Compound	Symmetry	Case	Functional	Remark	Result
bare (101)-oriented anatase TiO₂ substrate	-	ordered monolayer of the phosphonic acid C11H25O3P (R-PO(OH)2 → RPO3H* + H*, R = undecyl, H* on a surface anion)	optB88-vdW on rev-vdW-DF2 geometries	not checked against measurements; a small difference, which magnifies errors	incremental reaction energy per added molecule (2.58 → 3.45 nm⁻², negative if exothermic) -3.3 eV
surface decomposition of CHCHCHCHCH* to CHCHCCHCH* + H* on the Si termination of NiSi₂(111)	-	-	rev-vdW-DF2	this method missed its lab check	energy barrier for the surface reaction from the adsorbed initial state 1.03 eV
amorphous In-Zn oxide (In:Zn = 1:3)	-	O atom (bonded to 2 In and 2 Zn; 2.51 Å from the defect) at interstitial H (charge -1; as a hydroxyl; nearest metals Zn at 2.0 Å, Zn at 2.2 Å, Zn at 2.6 Å, In at 2.6 Å and Zn at 2.7 Å)	HSE06 on r²SCAN geometries	such values missed their lab check; a learned potential made the glass; it may ionize in a larger cell; metals trap two of the electrons, and in HSE06 such forms are almost never as stable as charge +1	¹⁷O quadrupolar coupling constant C_Q 1.94 MHz
decomposition of chemisorbed or physisorbed AlH(CH₃)₂ to surface-bound Al(CH₃)₂ and H on Al/Ir-terminated IrAl(110)	-	-	rev-vdW-DF2	this method missed its lab check; a bond is so stretched that an adsorbate may be little more than its pieces; it probably has a faster way to split	energy barrier for the surface reaction from the adsorbed initial state 0.31 eV
clean Cu(111) surface	-	Cl atom (bonded to 3 Cu of the surface) of reacted Si2Cl6 (split into Cl5Si2 (on Cu) and Cl (on Cu)), 1.14 nm⁻² coverage	r²SCAN+rVV10	other products may be lower	distance from Cl to the nearest surface Cu atom 2.35 Å; longest adsorbate–surface Cl–Cu bond 2.39 Å; vertical offset Δz from the highest non-H atom of the pre-adsorption surface 1.9 Å
gas-phase reaction In(dmap)3 + H2O → In(OH)(dmap)2 + Hdmap	-	dmap: 1-dimethylamino-2-propoxo	transition-state theory on ωB97M-V//PBE0-D3(BJ)	not checked against measurements; the saddle lies below the separated products; the reactants first form a complex; the barrier from the reactants' complex may be much higher	log10 of the pseudo-first-order rate constant in s⁻¹ at 100 Pa of co-reactant and 200 °C 3.2; log10 of the pseudo-first-order rate constant in s⁻¹ at 100 Pa of co-reactant and 300 °C 3.0; log10 of the pseudo-first-order rate constant in s⁻¹ at 100 Pa of co-reactant and 400 °C 2.8
Zr-substituted HfO₂ (monoclinic, P21/c) with a Zr cation fraction of 50%	-	no applied stress, one SQS realization with cell contents Hf₁₆Zr₁₆O₆₄	HSE06	-	theoretical Eg (counting any defect levels) 5.4 eV
LiGa	Fd-3m	r2SCAN structure	r²SCAN + SOC + Boltzmann transport with a constant mean free path	the same calculation in r2SCAN missed its lab check; may not be converged	single-band carrier concentration at 295 K from the absolute value of the mean RH 0.956 ×10²² cm⁻³; ratio of Hall mobility to mean free path (in nm) at 295 K 0.818 cm²/(V s)
the (112)[1-10] symmetric tilt grain boundary in rutile SnO2	-	-	r2SCAN	not checked against measurements	work of separation (W_sep) 3.08 J m⁻²
gas-phase dissociative electron attachment e⁻ + AlCl3(NMe3) → AlCl3⁻ + NMe3	-	-	PBE0-D3(BJ)//ωB97X-D3(BJ)	not checked against measurements	thermodynamic threshold energy at 0 K 0.42 eV
AlN(10-10), with one NH2 on each top Al and one H on each top N	-	surface N atom (bonded to 2 H and Al, and to Hf of the adsorbate; 0.1 Å above the adsorbate-free surface's top heavy atom) beside the adsorbed product of the step N-H* + HfCl4 → N-HfCl3* + HCl, coverage 1.08 per nm²	r²SCAN ΔSCF on r²SCAN+rVV10 geometries	its lab check passed, but had no case like this; the product may have lower forms	nitrogen 1s ionisation energy referred to the adsorbate-free surface's vacuum level after calibration against a single measured line 402.89 eV; N 1s core-level shift with respect to the substrate line 2.02 eV; initial-state contribution to the N 1s core-level shift relative to the substrate peak 1.11 eV; final-state contribution to the N 1s core-level shift relative to the substrate peak 0.91 eV
Mo(CO)₂(PF₃)⁻ formation from gaseous Mo(CO)₃(PF₃) by electron-induced dipolar dissociation with loss of CO⁺	-	-	B2GP-PLYP-D3(BJ)//ωB97X-D3(BJ)	not checked against measurements	thermodynamic threshold energy at 0 K 14.18 eV
pair of neutral Ti and I atoms in vacuum	-	pair energy minus the sum of the isolated-atom energies, lowest state found	scalar-relativistic r²SCAN	not checked against measurements; r2SCAN's free Ti atom has a configuration that isn't the lowest in CCSD(T)	E_int at R = 1 Å 180.4 eV; E_int at R = 1.1 Å 120.3 eV; E_int at R = 1.2 Å 80.18 eV; E_int at R = 1.3 Å 54.67 eV; E_int at R = 1.4 Å 36.85 eV; E_int at R = 1.5 Å 24.61 eV
gaseous SnMe2(SiH3)	-	name: dimethyl(silyl)tin	ωB97X-D3(BJ)	-	Sn–C interatomic distance (central atom to ligand) 2.149 Å; distance between the tin and silicon atoms 2.546 Å; C–Sn–C interatomic angle 107 °; θ_C-Sn-Si 111 °
otherwise Cl-terminated Si(001)-(2×1)	-	reaction GeCl2(g) → GeCl2* (addition to dangling bonds; the Ge atom bridges the two sites) at the two atoms of one dimer (bare Ge and bare Ge), surface cell area 2.36 nm²	rev-vdW-DF2//r²SCAN+rVV10	not checked against measurements; one of the step's bonds has already formed	adsorption energy prior to reaction, negative for binding -0.68 eV
amorphous 2:1:1 indium-gallium-zinc oxide	-	Ga atom (with a share of the trapped electrons; neighbours O at 1.88, 1.89 and 1.99 Å; nearest metal In at 2.80 Å; 1.66 Å from the defect) at an O vacancy (charge 0; the missing O was bonded to 2 In, 1 Ga and 1 Zn; nearest metals Ga at 1.7 Å, In at 2.0 Å, In at 2.2 Å, Zn at 2.2 Å and Zn at 3.1 Å)	HSE06 ΔSCF on r²SCAN geometries	not checked against measurements; a learned potential made the glass; it may ionize in a larger cell	Ga 2p chemical shift in binding energy, referenced to the average of all Ga sites in the defect-free film -0.37 eV
β-Si₃N₄(0001) covered with NH₂ (6.0 nm⁻²) and NH (6.0 nm⁻²)	-	band of the bend of NH bonded to two Si (the lower in wavenumber of 2 such; one mode per cell) at the reacting site before the step N-H* + Hf(NEtMe)4 → N-Hf(NEtMe)3* + HNEtMe, 1.5 nm² supercell	PBEsol	not checked against measurements; rough, from few k-points	infrared intensity per cell, sum of the two in-plane polarizations 140 km/mol
Co(CO)₃(NO) on hydroxylated monoclinic HfO₂(-111) with 2.3 terminal and 2.3 bridging OH per nm²	-	molecularly adsorbed at 0.76 per nm²	HSE06-D3//r²SCAN+rVV10	not checked against measurements; a bond of the surface opens	adsorption energy, negative when adsorption is favourable -0.97 eV
diamond-cubic Ge	Fd-3m	substitutional Si atom, defect conc. 1E20/cm³, charge 0	r²SCAN + T-matrix and Boltzmann transport	this method missed its lab check	average phonon-defect relaxation rate 1/τ at 0.5 THz, mass mismatch only 0.0040 ns⁻¹; average phonon-defect relaxation rate 1/τ at 1 THz, mass mismatch only 0.067 ns⁻¹; average phonon-defect relaxation rate 1/τ at 1.5 THz, mass mismatch only 0.40 ns⁻¹; average phonon-defect relaxation rate 1/τ at 2 THz, mass mismatch only 2.6 ns⁻¹; average phonon-defect relaxation rate 1/τ at 3 THz, mass mismatch only 15 ns⁻¹; average phonon-defect relaxation rate 1/τ at 4 THz, mass mismatch only 16 ns⁻¹
pair of neutral Ni and Tc atoms in vacuum	-	energies in the center-of-mass system, collision at zero impact parameter, lowest state found	scalar-relativistic MP2	not checked against measurements	minimum internuclear distance at a collision energy of 1000 eV 0.603 Å; minimum internuclear distance at a collision energy of 3000 eV 0.4268 Å
Be_Zn at the 180° domain wall parallel to (21-30) in hexagonal wurtzite ZnO	-	IDB*, kink density 1 per 2.5 cells, wall displacement via kink migration, charge 0, wall coverage one defect per 89 Å²	HSE06 on r²SCAN+rVV10 geometries	not checked against measurements	defect–domain-wall binding energy (positive = attractive) 0.110 eV; magnitude of the defect energy difference between the two domains 0.001 eV
amorphous-state HfOF₂	-	reaction Hf* + 4 F* + 3 HBr(g) → Hf vacancy + HfFBr3(g) + 3 HF(g) at a top Hf atom (originally bonded to 6 F), surface unit cell of 1.39 nm²	RPBE//r²SCAN+rVV10	r2SCAN+rVV10 missed its lab check on which materials etch; one site of one small amorphous model	energy of the overall reaction per atom removed 1.45 eV
[Au(H₂O)₄]³⁺ dissolved in water	-	square planar, spin multiplicity 1	ωB97M-V/SMD//B3LYP-D4 with no outer waters	-	E_HOMO -14.018 eV; LUMO eigenvalue (state may have diffuse character) -3.319 eV; implicit solvation energy -2178.4 kJ mol⁻¹; dipole moment (origin at the center of mass) 3.90 D
CH₂NH adsorbed on Si-terminated IrSi(011) (axes b < a < c)	-	-	rev-vdW-DF2	-	nearest surface Si distance from adsorbate C 1.96 Å; nearest surface Si distance from adsorbate N 1.84 Å; nearest surface Ir distance from adsorbate N 2.23 Å; C–H bond length in the adsorbate 1.10 Å; C–N bond length in the adsorbate 1.51 Å; N–H bond length in the adsorbate 1.03 Å